Simulation summary

- In (indium) [R-3m]: PBEsol (remark: doubtful) mean density of states in a window of roughly ±0.4 eV centred on E_F 0.453 states/eV per atom, highest Γ-point phonon frequency of the simulation cell 142.4 cm-1
- FeGe2 (iron digermanide) [Fmmm]: r2SCAN mean density of states in a window of roughly ±0.4 eV centred on E_F 0.307 states/eV per atom, maximum spin magnetic moment on a single atom 1.862 μB; vs experiment: FeGe2 (I4/mcm): ordered moment 1 μB (for Fe, 4.2 K, approximate)
- Zr2Nb4C3N3 [P3m1], +2.4% biaxial strain in the (10-10) plane: r2SCAN mean density of states in a window of roughly ±0.4 eV centred on E_F 0.298 states/eV per atom
- NiPdRh4S8 [F-43m], +2.4% biaxial strain in the (001) plane: PBEsol mean density of states in a window of roughly ±0.4 eV centred on E_F 0.631 states/eV per atom
- TiTaMoAl9 [Fmm2]: PBE mean density of states in a window of roughly ±0.4 eV centred on E_F 0.261 states/eV per atom
- ordered W0.5Mo0.5N [Cc], +1.5% biaxial strain in the (010) plane: PBE mean density of states in a window of roughly ±0.4 eV centred on E_F 0.363 states/eV per atom
- Hf4Zr2C3N3 [Cm], +1.2% biaxial strain in the (010) plane: PBE mean density of states in a window of roughly ±0.4 eV centred on E_F 0.237 states/eV per atom, strain energy per atom 5.774 meV atom⁻¹, average in-plane stress (σ_xx + σ_yy)/2 (tensile > 0) 6.052 GPa
- NbTi2ReS8 [P3m1]: LDA mean density of states in a window of roughly ±0.4 eV centred on E_F 0.513 states/eV per atom